Calculated properties

Q: What does PBE give for cubic RuFe [#221]?
A: The magnetic moment per atom is 1.50 μB/atom.

Task: estimate the r2SCAN result for RuB4 [Pnnm].
Answer: density of states within about 0.2 eV of the Fermi energy 0.219 states/eV per atom

Task: estimate the r2SCAN result for trigonal Zn₆S₅Se [#156].
Answer: enthalpy of formation -0.96 eV per atom

Q: What does PBE give for orthorhombic RhCu₃ [#65]?
A: The density of states within about 0.2 eV of the Fermi energy is 0.751 states/eV per atom and the average electron speed at the Fermi level is 3.769 10⁵ m/s.